First-principles data

formula & method & share of atoms swapped into the seed layer [%] \\
\hline
Al/Al(100) (ε = −2%, T = 290 K, F = 3 ML/s) & PBE hop and exchange barriers with kinetic Monte Carlo & 0.0 \\
Pd on Rh(100) (substrate temperature 340 K, deposition rate 0.001 ML/s) & PBE hop and exchange barriers with kinetic Monte Carlo & 0.0 \\
Rh-on-Rh(100) growth (substrate temperature 670 K, deposition rate 1.2 ML/s) & PBE hop and exchange barriers with kinetic Monte Carlo & 0.0 \\
Cu on Rh(100), at 330 K and 0.05 ML/s & PBE hop and exchange barriers with kinetic Monte Carlo & 0.0 \\
Cu on Cu(100) at +2% strain, at 308 K and 0.001 ML/s & PBE hop and exchange barriers with kinetic Monte Carlo & 0.0 \\
Cu on the Pd(100) seed (−2% strain, 6.2 ML/s deposition at 550 K) & PBE hop and exchange barriers with kinetic Monte Carlo & 3.40 \\
Pd on Pd(100), at 380 K and 0.2 ML/s & PBE hop and exchange barriers with kinetic Monte Carlo & 0.0 \\
Ag on the Pd(100) seed (+2% strain, 100 ML/s deposition at 405 K) & PBE hop and exchange barriers with kinetic Monte Carlo & 0.0 \\